First-principles data

r2SCAN+rVV10 run on MgS₂Zn [P4̄m2, no. 115] finished: volume = 20.9 Å³ per atom
PBEsol run on C₆GeLa₂Zn [P6̄m2, no. 187] finished: volume = 14.5 Å³ per atom